DFT results

| compound | symmetry | system | method | remark | result |
|---|---|---|---|---|---|
| Mo | #229 | substitutional Pd (Mo site) at the 1/2⟨111⟩ dislocation of edge character, Burgers vector 1/2⟨111⟩, line along ⟨112⟩, glide plane (110), one defect per 7.7 Å of line | PBEsol | the same calculation in r2SCAN missed its lab check in other metals | segregation energy to the dislocation, sign chosen so that positive means attraction 0.98 eV |
| MoSi2 | #139 | C11b structure, in tension along [110], other stresses relaxed | r²SCAN | past the first instability in r2SCAN | transverse strain perpendicular to the loading direction and to [001] at 12.5% tensile strain -1.1 %; transverse strain perpendicular to the loading direction and to [001] at 15% tensile strain -1.4 %; transverse strain perpendicular to the loading direction and to [001] at 17.5% tensile strain -1.6 %; transverse strain perpendicular to the loading direction and to [001] at 20% tensile strain -1.9 %; transverse strain perpendicular to the loading direction and to [001] at 22.5% tensile strain -2.0 %; transverse strain perpendicular to the loading direction and to [001] at 25% tensile strain -2.4 % |